Crystal  Symmetry  Theory  Result
ThPuP2  R-3m  DFT (r2SCAN)  6d-projected electron count per Th site in the occupied bands 2.6; 5f-projected electron count per Th site in the occupied bands 0.5; Th 5f-band center vs. EF (occupied states) -2.21 eV; 6d-projected electron count per Pu site in the occupied bands 2.3; 5f-projected electron count per Pu site in the occupied bands 5.3; Pu 5f-band center vs. EF (occupied states) -1.11 eV
Ta2Ru3Pt3  Pmmm  DFT (r2SCAN)  average imaginary part of the interband relative permittivity (800–2500 nm) 31